Computed values

According to PBEsol + transition-state theory with r²SCAN vibrations, the Au vacancy on Al-terminated P21/m AuAl(001) (ideally cut from the bulk at the most stable terminating plane, unit-cell β of 92°) (remark: the same calculation in r2SCAN missed its lab check on pure metals' adatoms; its lowest form is Au vacancy plus Al on Au's site plus Au on Al's site; a lower path may exist; may depend on the cell's size; may not be converged with the cell's size; this ideal face wouldn't be stable in equilibrium) has a lg D_defect (D in cm²/s, 300 °C, ⊥ [010]) of -12.2.
According to PBEsol + transition-state theory with r²SCAN vibrations, the Al vacancy on Al-terminated D022 Al3V(101) (ideal cut, lowest-energy termination) (remark: the same calculation in r2SCAN missed its lab check on pure metals' adatoms; a lower form of the defect may exist; this ideal face wouldn't be stable in equilibrium) has a decimal logarithm of the defect diffusivity in cm²/s for surface migration along [010] at 300 °C of -8.6, a log10 of the mass-transfer surface diffusivity δs·Ds in cm^3/s along [010] at 100 °C, stoichiometric composition of -25.0, a log10 of the mass-transfer surface diffusivity δs·Ds in cm^3/s along [010] at 300 °C, stoichiometric composition of -20.0 and a log10 of the mass-transfer surface diffusivity δs·Ds in cm^3/s along [010] at 400 °C, stoichiometric composition of -18.6.
At the RPBE + transition-state theory with r²SCAN vibrations level, a vacant Al site (Va_Al) in Pt₂Al₃ (#164) (remark: the same calculation in r2SCAN missed its lab check on diffusion in compounds) shows a lg D of the defect itself, ⊥ c, 300 °C, D in cm² s⁻¹ of -10.5.
According to PBEsol + transition-state theory with r²SCAN vibrations, a vacant Pt site (Va_Pt) in diplatinum silicide (#139) (remark: the same calculation in r2SCAN missed its lab check on diffusion in compounds) has a lg D of the defect itself, ⊥ c, 300 °C, D in cm² s⁻¹ of -13.3.
At the r²SCAN + transition-state theory with r²SCAN vibrations level, a Ni self-interstitial (Niᵢ) in nickel monosilicide (#62) (remark: this method missed its lab check on diffusion in compounds) shows a base-10 logarithm of the c-axis defect diffusivity in cm²/s at 300 °C of -18.4.
According to RPBE + transition-state theory with r²SCAN vibrations, Zr_Si–V_Si defect complex in dizirconium silicide (#140) (remark: the same calculation in r2SCAN missed its lab check on diffusion in compounds) has a base-10 logarithm of the c-axis defect diffusivity in cm²/s at 300 °C of -18.8.
According to RPBE + transition-state theory with r²SCAN vibrations, Co vacancy in CoSi (P213) (remark: the same calculation in r2SCAN missed its lab check on diffusion in compounds) has a log10 of the defect diffusion coefficient in cm²/s at 300 °C of -27.2.
According to r²SCAN + transition-state theory with r²SCAN vibrations, Ni-Al divacancy in NiAl (Pm-3m) (remark: this method missed its lab check on diffusion in compounds; its lowest form is 2 × Ni vacancy plus Ni on Al's site; a lower path may exist) has a log10 of the defect diffusion coefficient in cm²/s at 300 °C of -15.8.
According to r²SCAN + transition-state theory with r²SCAN vibrations, an extra Ca atom adsorbed on the terminating Ca/Si layer of CrB-type CaSi(001) (unreconstructed) (remark: this method missed its lab check on pure metals' adatoms; uses lower magnetic states in which it wasn't relaxed; this ideal face wouldn't be stable in equilibrium) has a decimal logarithm of the defect diffusivity in cm²/s for surface migration along [100] at 300 °C of -8.7, a log10 of the mass-transfer surface diffusivity δs·Ds in cm^3/s along [100] at 100 °C, stoichiometric composition of -27.3, a log10 of the mass-transfer surface diffusivity δs·Ds in cm^3/s along [100] at 300 °C, stoichiometric composition of -21.5 and a log10 of the mass-transfer surface diffusivity δs·Ds in cm^3/s along [100] at 400 °C, stoichiometric composition of -19.9.
According to RPBE + transition-state theory with r²SCAN vibrations, Zr_Si–V_Si defect complex in zirconium disilicide (#63) (remark: the same calculation in r2SCAN missed its lab check on diffusion in compounds; a lower path may exist) has a base-10 logarithm of the b-axis defect diffusivity in cm²/s at 300 °C of -22.5.
According to PBEsol + transition-state theory with r²SCAN vibrations, the Si vacancy on Ni/Si-terminated δ-Ni2Si(001) (ideal cut, lowest-energy termination) (remark: the same calculation in r2SCAN missed its lab check on pure metals' adatoms; its lowest form is Si vacancy plus Ni vacancy plus Ni adatom; a lower path may exist; a lower form of the defect may exist; may not be converged with the cell's size; this ideal face wouldn't be stable in equilibrium) has a lg D_defect (D in cm²/s, 300 °C, ⊥ [010]) of -12.7.
At the r²SCAN + transition-state theory with r²SCAN vibrations level, the Lu adatom on a C15 Al₂Lu(111) slab terminated by Al atoms (ideal bulk truncation, energetically most favorable termination) (remark: this method missed its lab check on pure metals' adatoms; uses lower magnetic states in which it wasn't relaxed) shows a log10 of the defect diffusion coefficient in cm²/s at 300 °C of -17.8, a log₁₀ δD (surface mass transport, cm³/s, 100 °C, stoichiometric) of -41.3, a log₁₀ δD (surface mass transport, cm³/s, 300 °C, stoichiometric) of -30.4 and a log₁₀ δD (surface mass transport, cm³/s, 400 °C, stoichiometric) of -27.3.